Simulation summary

Calculations on trigonal Cl6HgPd (P-31c) with r2SCAN+rVV10 yield an electron density of states mass of 14 m_e, an effective density of conduction states at 300 K of 1.3e+21 per cm³, a distance to the next conduction band of 0.00 eV, a hole mass of 2.2 m_e, a hole density of states mass of 9.3 m_e and an effective density of valence states at 300 K of 7.1e+20 per cm³. Calculations on cubic FeHfMnZr (F-43m) with DFT (r2SCAN) yield a wavelength (dip in reflectance) of 600 nm and a reflectance (dip in reflectance) of 39 %. With DFT (r2SCAN), we obtain for tetragonal Ag4As (I4/m) a states at the Fermi level of 0.34 per eV per atom. Calculations on tetragonal MnPd12Sb3 (P4/mmm) with DFT (r2SCAN) yield a sizes of spin moments (with spin-orbit coupling, Mn) of 4.28 μB. Calculations on Rb3AsO4 (Pnma) with DFT (r2SCAN) yield an elastic constant (C44) of 18.6 GPa, an elastic constant (C55) of 16.0 GPa and an elastic constant (C66) of 19.9 GPa. Calculations on monoclinic CoTeY3 (P21/m) with r2SCAN+rVV10 yield a formation energy of -0.7 eV per atom. With DFT (r2SCAN), we obtain for Heusler Au2InTi a unscreened plasma energy of free electrons of 3.98 eV, a lowest plasmon of 11.21 eV, a sunlight absorbed by an opaque piece of 45 %, a daylight through a 10 nm film of 19 % and a mean interband ε2 from 800 to 2500 nm of 27. Calculations on orthorhombic CaNi5P2 (Immm) with DFT (r2SCAN) yield a volume of 13 Å³ per atom. Calculations on monoclinic I3Rb2Tl (C2/m) with r2SCAN+rVV10 yield a volume of 46 Å³ per atom. Calculations on monoclinic As6Ba3Ce2Th (C2/m) with r2SCAN+rVV10 yield an energy above hull of 18 meV/atom, a cohesive energy of 4.86 eV/atom, a density of 6.13 g/cm³ and a formation energy with spin-orbit coupling of -1.524 eV/atom. Calculations on monoclinic Ni3Sb2Te2 (Cm) with DFT (r2SCAN) (remark: metallic, and in good metals electrons carry most of the heat) yield an electronic thermal conductivity by Wiedemann Franz at 300 K of 34 W/(m K), a bulk over shear modulus of 1.94, a longitudinal sound speed of 4.16 km/s, a transverse sound speed of 2.30 km/s, a mean sound speed of 2.57 km/s, a Debye temperature of 282 K and a minimum lattice thermal conductivity of 0.67 W/(m K). With DFT (r2SCAN), we obtain for ZrNi2Al5 (I4/mmm) an electrons per atom (filled shells, Zr 4d) of 3.6, a band centre from the Fermi level (filled shells, Zr 4d) of -2.22 eV, an electrons per atom (filled shells, Ni 3d) of 9.0, a band centre from the Fermi level (filled shells, Ni 3d) of -2.41 eV, an electrons per atom (filled shells, Al 3p) of 2.2 and a band centre from the Fermi level (filled shells, Al 3p) of -3.93 eV. With DFT (r2SCAN), we obtain for Ba2CaAg (P4mm) a formation energy of -0.1 eV per atom. Calculations on CrRuP2 (Cmc21) with DFT (r2SCAN) yield a net magnetic moment of 0.0 μB per atom. Calculations on rhombohedral Br6Na2RbTl (R3) with r2SCAN+rVV10 yield a formation energy of -1.3 eV per atom. Calculations on orthorhombic La2O7ScTa (Imma) with DFT (r2SCAN) yield a mean electron effective mass of 1.60 electron masses.